Simulation summary

Cu2V6O15 in P-1
functional: r2SCAN+U
single-crystal elastic constant C11: 253 GPa
single-crystal elastic constant C12: 60.0 GPa
single-crystal elastic constant C13: 98.6 GPa
single-crystal elastic constant C22: 88.9 GPa
single-crystal elastic constant C23: 71.5 GPa
single-crystal elastic constant C33: 232 GPa

ordered CuGa0.5Al1.5 in P-4m2
functional: r²SCAN
single-crystal elastic constant C11: 186 GPa
single-crystal elastic constant C12: 54.9 GPa
single-crystal elastic constant C13: 74.4 GPa
single-crystal elastic constant C33: 167 GPa
single-crystal elastic constant C44: 67.2 GPa
single-crystal elastic constant C66: 47.0 GPa

Cu3Mo2O9 in Pnma
functional: r²SCAN
single-crystal elastic constant C44: 31.7 GPa
single-crystal elastic constant C55: 19.1 GPa
single-crystal elastic constant C66: 30.7 GPa

Ti4InAlC2 in P-6m2
functional: r²SCAN
single-crystal elastic constant C11: 316 GPa
single-crystal elastic constant C12: 68.2 GPa
single-crystal elastic constant C13: 59.7 GPa
single-crystal elastic constant C33: 279 GPa
single-crystal elastic constant C44: 105 GPa

MnCoB2 in Amm2
functional: r²SCAN
single-crystal elastic constant C11: 468 GPa
single-crystal elastic constant C12: 147 GPa
single-crystal elastic constant C13: 126 GPa
single-crystal elastic constant C22: 380 GPa
single-crystal elastic constant C23: 125 GPa
single-crystal elastic constant C33: 468 GPa

La5RhSe4 in I4/mmm
functional: r2SCAN+rVV10
single-crystal elastic constant C11: 104 GPa
single-crystal elastic constant C12: 69.2 GPa
single-crystal elastic constant C13: 34.9 GPa
single-crystal elastic constant C33: 165 GPa
single-crystal elastic constant C44: 25.0 GPa
single-crystal elastic constant C66: 68.3 GPa

KAgF5 in C2/m
functional: r²SCAN
single-crystal elastic constant C46: -2.1 GPa

ordered Hf0.25Ti0.75 in P6_3/mmc
functional: r²SCAN
single-crystal elastic constant C11: 185 GPa
single-crystal elastic constant C12: 82.8 GPa
single-crystal elastic constant C13: 74.5 GPa
single-crystal elastic constant C33: 196 GPa
single-crystal elastic constant C44: 52.2 GPa

Sr2Cu2ZrSe5 in C2/m
functional: r²SCAN
single-crystal elastic constant C44: 24.9 GPa
single-crystal elastic constant C55: 25.3 GPa
single-crystal elastic constant C66: 37.2 GPa
single-crystal elastic constant C15: 1.1 GPa
single-crystal elastic constant C25: 1.4 GPa
single-crystal elastic constant C35: -2.1 GPa

La8SiAs5 in I-4
functional: r2SCAN+rVV10
single-crystal elastic constant C11: 121 GPa
single-crystal elastic constant C12: 37.0 GPa
single-crystal elastic constant C13: 39.0 GPa
single-crystal elastic constant C33: 121 GPa
single-crystal elastic constant C44: 28.0 GPa
single-crystal elastic constant C66: 28.1 GPa

Sr2Ir4Ge3As in P-4m2
functional: r²SCAN
single-crystal elastic constant C11: 194 GPa
single-crystal elastic constant C12: 119 GPa
single-crystal elastic constant C13: 106 GPa
single-crystal elastic constant C33: 190 GPa
single-crystal elastic constant C44: 57.6 GPa
single-crystal elastic constant C66: 51.4 GPa

Sr2CuAg in P2_1/m
functional: r²SCAN
single-crystal elastic constant C11: 43.6 GPa
single-crystal elastic constant C12: 22.4 GPa
single-crystal elastic constant C13: 17.7 GPa
single-crystal elastic constant C22: 53.6 GPa
single-crystal elastic constant C23: 23.2 GPa
single-crystal elastic constant C33: 48.7 GPa

Ca2Ir2In3Ge in Cm
functional: r²SCAN
single-crystal elastic constant C46: 3.5 GPa

TiTaNb2 in F-43m
functional: r²SCAN
single-crystal elastic constant C11: 202 GPa
single-crystal elastic constant C12: 130 GPa
single-crystal elastic constant C44: 25.9 GPa

SrGaSn in P3m1
functional: r²SCAN
single-crystal elastic constant C11: 105 GPa
single-crystal elastic constant C12: 26.3 GPa
single-crystal elastic constant C13: 20.6 GPa
single-crystal elastic constant C33: 58.3 GPa
single-crystal elastic constant C44: 29.8 GPa
single-crystal elastic constant C14: -9.2 GPa

NaCdP in Pnma
functional: r²SCAN
single-crystal elastic constant C11: 79.7 GPa
single-crystal elastic constant C12: 19.9 GPa
single-crystal elastic constant C13: 31.6 GPa
single-crystal elastic constant C22: 97.8 GPa
single-crystal elastic constant C23: 40.9 GPa
single-crystal elastic constant C33: 99.6 GPa

MnRh2IrO8 in Cmmm
functional: r2SCAN+U
single-crystal elastic constant C11: 499 GPa
single-crystal elastic constant C12: 49.3 GPa
single-crystal elastic constant C13: 192 GPa
single-crystal elastic constant C22: 501 GPa
single-crystal elastic constant C23: 169 GPa
single-crystal elastic constant C33: 522 GPa

C9H14ClNO4 in P-1
functional: r2SCAN+rVV10
single-crystal elastic constant C11: 29.2 GPa
single-crystal elastic constant C12: 4.5 GPa
single-crystal elastic constant C13: 8.2 GPa
single-crystal elastic constant C22: 24.3 GPa
single-crystal elastic constant C23: 7.5 GPa
single-crystal elastic constant C33: 18.5 GPa

ZnIn2Te3Se in P1
functional: r2SCAN+rVV10
single-crystal elastic constant C44: 24.5 GPa
single-crystal elastic constant C55: 24.3 GPa
single-crystal elastic constant C66: 27.5 GPa
single-crystal elastic constant C14: 0.1 GPa
single-crystal elastic constant C15: 3.2 GPa
single-crystal elastic constant C16: -3.5 GPa

pentacalcium fluoride triphosphate in P6_3/m
functional: r²SCAN
single-crystal elastic constant C11: 152 GPa
single-crystal elastic constant C12: 49.2 GPa
single-crystal elastic constant C13: 67.0 GPa
single-crystal elastic constant C33: 193 GPa
single-crystal elastic constant C44: 35.6 GPa
expt.: C11 143.4 GPa (fluorapatite, single crystal, 298 K), C12 45 GPa (apatite), C13 57.5 GPa (fluorapatite, single crystal, 298 K, natural crystal, ultrasonic pulse superposition), C33 185 GPa (fluorapatite, single crystal, 298 K, natural Durango crystal, adiabatic, ultrasonic pulse superposition), C44 44.3 GPa (fluorapatite, 298 K)

cubic spinel zinc orthogermanate
functional: r²SCAN
single-crystal elastic constant C11: 267 GPa
single-crystal elastic constant C12: 158 GPa
single-crystal elastic constant C44: 92.7 GPa

MnNi5Zn6 in Immm
functional: r²SCAN
single-crystal elastic constant C44: 116 GPa
single-crystal elastic constant C55: 73.7 GPa
single-crystal elastic constant C66: 111 GPa

Ba(OH)2·3H2O in Pnma
functional: r2SCAN+rVV10
single-crystal elastic constant C44: 17.0 GPa
single-crystal elastic constant C55: 19.2 GPa
single-crystal elastic constant C66: 22.6 GPa

Y2Pt12Si7 in P-3
functional: r²SCAN
single-crystal elastic constant C15: 0.3 GPa

Y2ScHfN4 in P2/m
functional: r²SCAN
single-crystal elastic constant C11: 404 GPa
single-crystal elastic constant C12: 101 GPa
single-crystal elastic constant C13: 106 GPa
single-crystal elastic constant C22: 406 GPa
single-crystal elastic constant C23: 107 GPa
single-crystal elastic constant C33: 420 GPa

Ti5TaC5 in C2/m
functional: r²SCAN
single-crystal elastic constant C44: 155 GPa
single-crystal elastic constant C55: 174 GPa
single-crystal elastic constant C66: 159 GPa
single-crystal elastic constant C15: -9.5 GPa
single-crystal elastic constant C25: 3.0 GPa
single-crystal elastic constant C35: 6.9 GPa

SrMgCu4 in F-43m
functional: r²SCAN
single-crystal elastic constant C11: 102 GPa
single-crystal elastic constant C12: 59.9 GPa
single-crystal elastic constant C44: 21.2 GPa

AuVS2 in P6_3/mmc
functional: r²SCAN
single-crystal elastic constant C11: 123 GPa
single-crystal elastic constant C12: 14.4 GPa
single-crystal elastic constant C13: 58.8 GPa
single-crystal elastic constant C33: 412 GPa
single-crystal elastic constant C44: 30.3 GPa

gadolinite-(Y) (Y2Be2FeSi2O10)
functional: r2SCAN+U
single-crystal elastic constant C44: 94.7 GPa
single-crystal elastic constant C55: 93.5 GPa
single-crystal elastic constant C66: 81.2 GPa
single-crystal elastic constant C15: 13.7 GPa
single-crystal elastic constant C25: 9.1 GPa
single-crystal elastic constant C35: 14.7 GPa

CaPd4Al8 in I4/mmm
functional: r²SCAN
single-crystal elastic constant C11: 251 GPa
single-crystal elastic constant C12: 64.7 GPa
single-crystal elastic constant C13: 60.3 GPa
single-crystal elastic constant C33: 243 GPa
single-crystal elastic constant C44: 62.8 GPa
single-crystal elastic constant C66: 66.6 GPa

Ba2Ni(OH)6 in P2_1/c
functional: r2SCAN+U
single-crystal elastic constant C44: 26.8 GPa
single-crystal elastic constant C55: 34.3 GPa
single-crystal elastic constant C66: 27.2 GPa
single-crystal elastic constant C15: -3.7 GPa
single-crystal elastic constant C25: -6.2 GPa
single-crystal elastic constant C35: 5.0 GPa

LiSO3F in C2/m
functional: r2SCAN+rVV10
single-crystal elastic constant C44: 6.8 GPa
single-crystal elastic constant C55: 15.9 GPa
single-crystal elastic constant C66: 8.6 GPa
single-crystal elastic constant C15: 13.3 GPa
single-crystal elastic constant C25: -10.0 GPa
single-crystal elastic constant C35: 1.1 GPa